Computed values

Calculations on AgHg4 (I4/m, No. 87) with DFT-HSE06 yield a theoretical bandgap of 0.00 eV. Calculations on ZnNi2Y (Pmma, No. 51) with LAK (remark: doubtful: it includes the strain energy of another functional's geometry) yield an E_f of -0.31 eV atom⁻¹.